Relaxed structures from a DFT study of the reaction Al-N + CH3OH → Al-OCH3 + H-N of one molecule with one Al-N bond in amorphous AlN

They can include metastable forms, forms that only their symmetry keeps from distorting, and reference structures, such as a clean host or a free molecule. Many lattices were held, and may come from another functional. Learned potentials proposed many of the starting structures, and made any amorphous part.

A cell of the film after the reaction (54 Al, 1 C, 4 H, 54 N and 1 O atoms), relaxed in r2SCAN+rVV10:
114
Lattice="10.7071 0.0089 -0.0502 0.0083 10.5959 -0.0357 -0.0521 -0.0339 10.4276" pbc="T T T"
Al 9.832 9.067 -0.019
Al 1.894 9.601 0.074
Al 5.99 1.866 0.165
Al 3.807 7.12 0.333
Al 4.685 9.943 0.266
N 4.521 5.421 0.439
N 0.122 6.081 0.371
Al 6.934 8.775 0.372
N 4.08 1.992 0.464
Al 3.588 3.846 0.641
Al 8.917 6.245 0.622
Al 0.507 4.265 0.739
N 5.296 8.2 0.815
N 6.69 3.432 0.919
Al 8.57 3.352 1.047
N 8.489 8.1 1.032
N 6.46 0.126 1.171
N 0.569 9.046 1.186
N 3.208 10.064 1.335
Al 8.492 0.43 1.382
Al 0.948 7.229 1.605
N 8.555 5.012 1.946
Al 3.162 1.221 2.003
N 2.835 7.038 2.036
N 8.961 2.002 2.214
Al 4.085 5.653 2.38
N 3.277 3.962 2.473
Al 6.913 4.421 2.531
N 0.473 4.057 2.706
Al 3.163 8.757 2.711
Al 9.002 8.35 2.823
Al 0.582 10.071 2.789
Al 5.67 0.078 2.901
N 10.37 7.081 2.937
Al 6.1 7.737 2.914
N 9.383 10.158 2.933
N 1.456 1.156 3.002
H 3.936 3.33 2.951
N 5.862 5.912 2.992
Al 10.66 2.361 3.192
Al 9.875 5.302 3.199
N 4.377 1.331 3.459
N 4.875 9.052 3.464
Al 8.52 1.055 3.783
Al 1.98 4.312 3.921
N 1.678 8.986 3.967
N 7.604 8.122 4.107
N 6.705 3.525 4.215
N 6.827 0.492 4.36
O 3.849 5.42 4.397
Al 2.726 1.352 4.502
H 2.996 7.278 4.506
Al 0.652 7.466 4.45
H 4.73 7.277 4.609
Al 5.713 2.014 4.687
Al 5.668 5.001 4.654
N 9.543 2.12 4.876
N 9.098 5.212 4.917
C 3.837 6.72 4.895
N 1.262 5.753 5.004
N 2.371 2.986 5.118
Al 4.708 9.754 5.127
Al 8.353 3.582 5.32
Al 8.484 6.965 5.295
Al 7.416 9.658 5.445
N 10.141 7.633 5.793
Al 1.902 9.46 5.793
N 3.312 0.069 5.856
H 3.911 6.772 5.988
Al 10.468 5.713 6.093
N 5.763 5.475 6.332
N 5.863 9.078 6.323
Al 9.834 1.074 6.394
N 5.12 2.213 6.455
Al 3.456 3.203 6.521
Al 2.237 6.205 6.462
Al 6.013 7.242 6.617
N 0.556 10.397 6.584
N 2.138 7.969 6.84
N 8.579 10.3 6.806
N 7.775 6.91 6.993
Al 10.085 9 7.035
N 8.082 3.604 7.195
Al 4.137 0.84 7.438
N 3.032 4.846 7.383
Al 7.227 5.194 7.695
Al 1.245 0.97 7.826
Al 6.414 2.732 7.758
N 2.747 2.092 7.91
N 10.451 2.066 7.875
N 0.223 5.15 7.911
Al 4.657 5.444 7.892
N 4.805 7.301 8.122
Al 5.594 9.025 8.19
Al 9.62 3.674 8.309
Al 1.708 4.005 8.342
Al 3.195 8.281 8.254
Al 7.857 0.065 8.637
N 5.773 4.227 8.617
Al 8.21 7.486 8.637
N 9.993 8.144 8.763
N 4.13 9.998 8.763
N 6.538 1.327 8.901
N 7.171 8.989 9.036
Al 0.565 6.792 9.162
N 7.747 5.894 9.57
N 1.304 0.568 9.697
Al 10.326 1.489 9.705
Al 2.604 1.885 9.745
N 2.266 7.784 9.74
N 9.107 0.161 10.11
N 1.925 3.632 10.145
N 9.802 3.251 10.181
Al 6.195 4.892 10.233
